Calculated properties

With r²SCAN, we obtain for magnesiotaaffeite-2N'2S (Al8BeMg3O16) a piezoelectric stress coefficient e33 maximized over crystal orientation of 0.02 C/m², an effective d33 along the optimum direction of 0.1 pC/N, a largest shear component of the piezoelectric strain tensor of 0.2 pC/N, a magnitude of the hydrostatic piezoelectric coefficient dh of 0.1 pC/N, a maximum g33 over all directions of 1.5 mV m/N and a highest electromechanical coupling constant K² (thickness mode) of 0.0 %. Calculations on PKU-5 (Al4B6O15) with r²SCAN yield a piezoelectric stress coefficient e33 maximized over crystal orientation of 0.15 C/m², an effective d33 along the optimum direction of 1.4 pC/N, a largest shear component of the piezoelectric strain tensor of 2.8 pC/N, a magnitude of the hydrostatic piezoelectric coefficient dh of 0.3 pC/N, a maximum g33 over all directions of 29.4 mV m/N and a highest electromechanical coupling constant K² (thickness mode) of 0.3 %. Calculations on cadmoselite (CdSe) with r2SCAN+rVV10 and r2SCAN yield a piezoelectric stress coefficient e33 maximized over crystal orientation of 0.32 C/m², an effective d33 along the optimum direction of 7.9 pC/N, a largest shear component of the piezoelectric strain tensor of 12.3 pC/N, a magnitude of the hydrostatic piezoelectric coefficient dh of 0.5 pC/N, a maximum g33 over all directions of 85.4 mV m/N and a highest electromechanical coupling constant K² (thickness mode) of 1.4 %. Calculations on langasite-type TaFe3Sr3Si2O14 with r2SCAN+U and HSE06 yield a piezoelectric stress coefficient e33 maximized over crystal orientation of 0.43 C/m², an effective d33 along the optimum direction of 7.3 pC/N, a largest shear component of the piezoelectric strain tensor of 14.7 pC/N, a magnitude of the hydrostatic piezoelectric coefficient dh of 0.0 pC/N, a maximum g33 over all directions of 62.3 mV m/N and a highest electromechanical coupling constant K² (thickness mode) of 1.2 %. Calculations on tetragonal FeScAs2O8 [I-4m2] with r2SCAN+U and HSE06 yield a piezoelectric stress coefficient e33 maximized over crystal orientation of 0.24 C/m², an effective d33 along the optimum direction of 1.3 pC/N, a largest shear component of the piezoelectric strain tensor of 3.8 pC/N, a magnitude of the hydrostatic piezoelectric coefficient dh of 0.0 pC/N, a maximum g33 over all directions of 8.0 mV m/N and a highest electromechanical coupling constant K² (thickness mode) of 0.1 %. Calculations on TiV2MoO6 [R3] with r2SCAN+U and HSE06 yield a piezoelectric stress coefficient e33 maximized over crystal orientation of 1.62 C/m², an effective d33 along the optimum direction of 30.6 pC/N, a largest shear component of the piezoelectric strain tensor of 62.8 pC/N, a magnitude of the hydrostatic piezoelectric coefficient dh of 0.3 pC/N, a maximum g33 over all directions of 106 mV m/N and a highest electromechanical coupling constant K² (thickness mode) of 4.7 %. With r2SCAN+rVV10 and r2SCAN, we obtain for hexagonal CuBaAs [P-6m2] a piezoelectric stress coefficient e33 maximized over crystal orientation of 0.30 C/m², an effective d33 along the optimum direction of 3.4 pC/N, a largest shear component of the piezoelectric strain tensor of 6.8 pC/N, a magnitude of the hydrostatic piezoelectric coefficient dh of 0.0 pC/N, a maximum g33 over all directions of 19.9 mV m/N and a highest electromechanical coupling constant K² (thickness mode) of 0.4 %. Calculations on cubic ZnMg3S4 [P-43m] with r²SCAN yield a piezoelectric stress coefficient e33 maximized over crystal orientation of 0.31 C/m², an effective d33 along the optimum direction of 4.6 pC/N, a largest shear component of the piezoelectric strain tensor of 7.9 pC/N, a magnitude of the hydrostatic piezoelectric coefficient dh of 0.0 pC/N, a maximum g33 over all directions of 72.8 mV m/N and a highest electromechanical coupling constant K² (thickness mode) of 1.5 %. Calculations on tetragonal Zn2OS [I-42d] with r²SCAN yield a piezoelectric stress coefficient e33 maximized over crystal orientation of 0.49 C/m², an effective d33 along the optimum direction of 4.2 pC/N, a largest shear component of the piezoelectric strain tensor of 7.8 pC/N, a magnitude of the hydrostatic piezoelectric coefficient dh of 0.0 pC/N, a maximum g33 over all directions of 47.6 mV m/N and a highest electromechanical coupling constant K² (thickness mode) of 1.5 %. With r²SCAN, we obtain for rhombohedral MgS [R3m] a piezoelectric stress coefficient e33 maximized over crystal orientation of 0.51 C/m², an effective d33 along the optimum direction of 9.3 pC/N, a largest shear component of the piezoelectric strain tensor of 13.2 pC/N, a magnitude of the hydrostatic piezoelectric coefficient dh of 0.6 pC/N, a maximum g33 over all directions of 144 mV m/N and a highest electromechanical coupling constant K² (thickness mode) of 4.7 %. Calculations on hexagonal Al2Bi2Ag2S3Cl8 [P-62c] with r2SCAN+rVV10 and r2SCAN yield a piezoelectric stress coefficient e33 maximized over crystal orientation of 0.08 C/m², an effective d33 along the optimum direction of 5.7 pC/N, a magnitude of the hydrostatic piezoelectric coefficient dh of 0.0 pC/N, a maximum g33 over all directions of 64.0 mV m/N, a highest electromechanical coupling constant K² (thickness mode) of 0.2 % and a maximum clamped-film piezoelectric constant e31,f of 0.14 C/m². Calculations on triclinic VO2 [P1] with r2SCAN+U and HSE06 yield a piezoelectric stress coefficient e33 maximized over crystal orientation of 1.72 C/m², an effective d33 along the optimum direction of 8.4 pC/N, a largest shear component of the piezoelectric strain tensor of 13.2 pC/N, a magnitude of the hydrostatic piezoelectric coefficient dh of 6.7 pC/N, a maximum g33 over all directions of 27.8 mV m/N and a highest electromechanical coupling constant K² (thickness mode) of 3.8 %. Calculations on orthorhombic Ge2ON2 [Imm2] with r²SCAN yield a piezoelectric stress coefficient e33 maximized over crystal orientation of 0.39 C/m², an effective d33 along the optimum direction of 3.3 pC/N, a largest shear component of the piezoelectric strain tensor of 7.6 pC/N, a magnitude of the hydrostatic piezoelectric coefficient dh of 0.1 pC/N, a maximum g33 over all directions of 53.3 mV m/N and a highest electromechanical coupling constant K² (thickness mode) of 1.5 %. Calculations on chalcopyrite SnZnN2 with r²SCAN yield a piezoelectric stress coefficient e33 maximized over crystal orientation of 0.57 C/m², an effective d33 along the optimum direction of 2.8 pC/N, a largest shear component of the piezoelectric strain tensor of 5.2 pC/N, a magnitude of the hydrostatic piezoelectric coefficient dh of 0.0 pC/N, a maximum g33 over all directions of 22.8 mV m/N and a highest electromechanical coupling constant K² (thickness mode) of 0.9 %. With r2SCAN+rVV10 and r2SCAN, we obtain for tetragonal In4CuAg3Te8 [P-4] a piezoelectric stress coefficient e33 maximized over crystal orientation of 0.08 C/m², an effective d33 along the optimum direction of 2.0 pC/N, a largest shear component of the piezoelectric strain tensor of 3.9 pC/N, a magnitude of the hydrostatic piezoelectric coefficient dh of 0.0 pC/N, a maximum g33 over all directions of 17.9 mV m/N and a highest electromechanical coupling constant K² (thickness mode) of 0.1 %. Calculations on In4SnS8 [R3m] with r²SCAN yield a piezoelectric stress coefficient e33 maximized over crystal orientation of 0.20 C/m², an effective d33 along the optimum direction of 2.9 pC/N, a largest shear component of the piezoelectric strain tensor of 4.5 pC/N, a magnitude of the hydrostatic piezoelectric coefficient dh of 0.5 pC/N, a maximum g33 over all directions of 24.5 mV m/N and a highest electromechanical coupling constant K² (thickness mode) of 0.3 %. Calculations on Zn4BeS5 [I-4m2] with r²SCAN yield a piezoelectric stress coefficient e33 maximized over crystal orientation of 0.08 C/m², an effective d33 along the optimum direction of 0.8 pC/N, a largest shear component of the piezoelectric strain tensor of 1.6 pC/N, a magnitude of the hydrostatic piezoelectric coefficient dh of 0.0 pC/N, a maximum g33 over all directions of 10.2 mV m/N and a highest electromechanical coupling constant K² (thickness mode) of 0.1 %. With r²SCAN, we obtain for tetragonal Zn2CdMgS4 [I-42m] a piezoelectric stress coefficient e33 maximized over crystal orientation of 0.27 C/m², an effective d33 along the optimum direction of 3.7 pC/N, a largest shear component of the piezoelectric strain tensor of 7.4 pC/N, a magnitude of the hydrostatic piezoelectric coefficient dh of 0.0 pC/N, a maximum g33 over all directions of 51.0 mV m/N and a highest electromechanical coupling constant K² (thickness mode) of 0.8 %. Calculations on monoclinic V2HfSr3O9 [C2] with r2SCAN+U and HSE06 yield a piezoelectric stress coefficient e33 maximized over crystal orientation of 2.58 C/m², an effective d33 along the optimum direction of 9.8 pC/N, a largest shear component of the piezoelectric strain tensor of 18.9 pC/N, a magnitude of the hydrostatic piezoelectric coefficient dh of 6.3 pC/N, a maximum g33 over all directions of 19.1 mV m/N and a highest electromechanical coupling constant K² (thickness mode) of 4.1 %. With r2SCAN+rVV10 and r2SCAN, we obtain for orthorhombic Sr3GeSe4 [Pmm2] a piezoelectric stress coefficient e33 maximized over crystal orientation of 0.81 C/m², a magnitude of the hydrostatic piezoelectric coefficient dh of 1.3 pC/N, a maximum g33 over all directions of 41.7 mV m/N, a highest electromechanical coupling constant K² (thickness mode) of 2.2 % and a maximum squared thickness-shear coupling factor of 5.4 %. Calculations on tetragonal Y2Ge2O7 with r²SCAN yield a piezoelectric stress coefficient e33 maximized over crystal orientation of 0.00 C/m², an effective d33 along the optimum direction of 0.0 pC/N, a largest shear component of the piezoelectric strain tensor of 1.9 pC/N, a magnitude of the hydrostatic piezoelectric coefficient dh of 0.0 pC/N, a maximum g33 over all directions of 0.0 mV m/N and a highest electromechanical coupling constant K² (thickness mode) of 0.0 %. With r2SCAN+U and HSE06, we obtain for hexagonal BaCoCO3F2 [P63] a piezoelectric stress coefficient e33 maximized over crystal orientation of 0.30 C/m², an effective d33 along the optimum direction of 3.8 pC/N, a largest shear component of the piezoelectric strain tensor of 3.0 pC/N, a magnitude of the hydrostatic piezoelectric coefficient dh of 3.6 pC/N, a maximum g33 over all directions of 58.6 mV m/N and a highest electromechanical coupling constant K² (thickness mode) of 1.8 %. Calculations on tetragonal Ca4GeS5 [I4] with r²SCAN yield a piezoelectric stress coefficient e33 maximized over crystal orientation of 0.96 C/m², an effective d33 along the optimum direction of 16.6 pC/N, a largest shear component of the piezoelectric strain tensor of 41.6 pC/N, a magnitude of the hydrostatic piezoelectric coefficient dh of 3.1 pC/N, a maximum g33 over all directions of 47.2 mV m/N and a highest electromechanical coupling constant K² (thickness mode) of 2.8 %. Calculations on SrSi7P10 [P1] with r²SCAN yield a piezoelectric stress coefficient e33 maximized over crystal orientation of 0.52 C/m², an effective d33 along the optimum direction of 5.9 pC/N, a largest shear component of the piezoelectric strain tensor of 14.9 pC/N, a magnitude of the hydrostatic piezoelectric coefficient dh of 2.1 pC/N, a maximum g33 over all directions of 40.4 mV m/N and a highest electromechanical coupling constant K² (thickness mode) of 1.4 %.